Compound & Symmetry & Functional & Result \\
\hline
GeHgLi2Se4 & I-42m, No. 121 & r2SCAN with spin-orbit coupling & energy separation between the valence-band maximum and the split-off band in r2SCAN 0.355 eV; r²SCAN spin-splitting energy ΔE at the VBM 4 meV; r2SCAN Rashba coefficient αR at the valence band maximum 0.24 eV Å; r2SCAN spin splitting at the conduction band minimum 0.000 meV; Rashba parameter at the conduction band minimum (r2SCAN) 0.01 eV Å \\
IMoS & F-43m, No. 216 & r2SCAN with spin-orbit coupling & energy separation between the valence-band maximum and the split-off band in r2SCAN 0.020 eV; r²SCAN spin-splitting energy ΔE at the VBM 1 meV; r2SCAN spin splitting at the conduction band minimum 0.000 meV; Rashba parameter at the conduction band minimum (r2SCAN) 0.04 eV Å; valley splitting at the valence band maximum (r2SCAN) 0.000 meV \\
chalcopyrite As2SiZn & - & r2SCAN with spin-orbit coupling & energy separation between the valence-band maximum and the split-off band in r2SCAN 0.284 eV; r²SCAN spin-splitting energy ΔE at the VBM 5 meV; r2SCAN Rashba coefficient αR at the valence band maximum 0.25 eV Å; proportion of spin along one axis at the top of the valence band (r2SCAN meta-GGA) 50 %; overall single-axis fraction of the VBM spin texture (r2SCAN) 50 % \\
rock-salt BaTe & Fm-3m & r2SCAN with spin-orbit coupling & energy separation between the valence-band maximum and the split-off band in r2SCAN 0.830 eV; r²SCAN spin-splitting energy ΔE at the VBM 0.000 meV; r2SCAN Rashba coefficient αR at the valence band maximum 0.00 eV Å; r2SCAN spin splitting at the conduction band minimum 0.000 meV; Rashba parameter at the conduction band minimum (r2SCAN) 0.00 eV Å \\
Li3MgZn2Sb3 & Imm2 & r2SCAN with spin-orbit coupling & energy separation between the valence-band maximum and the split-off band in r2SCAN 0.664 eV; r²SCAN spin-splitting energy ΔE at the VBM 0.000 meV; r2SCAN Rashba coefficient αR at the valence band maximum 0.07 eV Å; proportion of spin along one axis at the top of the valence band (r2SCAN meta-GGA) 98 %; r2SCAN spin splitting at the conduction band minimum 0.000 meV \\
half-Heusler RhScTe & - & r2SCAN with spin-orbit coupling & energy separation between the valence-band maximum and the split-off band in r2SCAN 0.243 eV; r²SCAN spin-splitting energy ΔE at the VBM 0.000 meV; r2SCAN spin splitting at the conduction band minimum 0.000 meV; valley splitting at the valence band maximum (r2SCAN) 0.000 meV \\
AsLiSr & Pnma, No. 62 & r2SCAN with spin-orbit coupling & energy separation between the valence-band maximum and the split-off band in r2SCAN 0.269 eV; r²SCAN spin-splitting energy ΔE at the VBM 0.000 meV; r2SCAN Rashba coefficient αR at the valence band maximum 0.00 eV Å; r2SCAN spin splitting at the conduction band minimum 0.000 meV; Rashba parameter at the conduction band minimum (r2SCAN) 0.00 eV Å \\